DFT-HSE06 gives the (010) facet of Ba₄SbBr₅ (space group C2/m) (t_film = 9.8 Å) a theoretical Eg^dir of 1.914 eV. DFT-r2SCAN gives the (100) facet of Ca₂MgPt₂ (space group Immm) (t_film = 4.3 Å) a workfunction of 3.26 eV. BEEF-vdW gives the (110) facet of Ti₂Nb₃N₅ (space group I4/mmm) (t_film = 4.3 Å) (remark: doubtful: it includes the strain energy of another functional's geometry) an E_surf of 1.18 J/m². DFT-r2SCAN predicts that a neutral silicon monovacancy (V_Si) in a sheet of SiBiTe₃ (30-site supercell) has an out-of-plane distance between the outermost atoms of 3.986 Å, a mean outward relaxation of the nearest neighbours around the defect of -0.534 Å and a maximum displacement of a host atom from its unrelaxed position of 1.117 Å. DFT-HSE06 predicts that a hafnium dopant on a zirconium site (Hf_Zr) in Zr₂MoB₆ (space group P6/mmm) (on 1 of 12 sublattice sites) has an average DOS within approximately ±0.4 eV of the Fermi level of 0.282 states/eV per atom. rMS-RPBEl predicts that B11 TiAg (space group P4/nmm) has a theoretical E_gap of 0.00 eV. SCAN+rVV10 predicts that Mg₃Se₂Te (space group Cm) has an atomic volume of 28.2 Å³/atom. DFT-r2SCAN predicts that a rhodium dopant on a chromium site (Rh_Cr) (3-fold site) in Cr₂₃C₆ (space group Fm3̄m) (on 1 of 23 sublattice sites) has a lattice parameter a of 10.52 Å, an average nearest-neighbor distance at the 3-coordinate dopant site of 2.182 Å and a relative change in mean atomic volume of 1.145 %. HSE06+D3(BJ) gives Hf₄SnSe₁₀ (space group C2/m) a theoretical max. energy gap near EF of 0.830 eV and a theoretical HOMO-LUMO energy gap ΔEHL of 0.830 eV. r2SCAN+rVV10 predicts that a neutral platinum monovacancy (V_Pt) (next to 4 Ni, 7 Pt and 1 Si) in Pt₅Ni₂Si (space group Pbam) (32-site supercell) has an average DOS within approximately ±0.4 eV of the Fermi level of 0.684 states/eV per atom, a spin polarization around the Fermi energy of -42.84 %, a total magnetization of the cell of 10.94 Bohr magnetons and a maximum site-projected spin moment of 1.116 Bohr magnetons. DFT-PBEsol predicts that TaCoP (space group Pnma) has an average DOS within approximately ±0.4 eV of the Fermi level of 0.669 states/eV per atom. DFT-HSE06 gives the (110) facet of HfTiCu (space group P4/mmm) (t_film = 8.6 Å) a workfunction of 4.08 eV.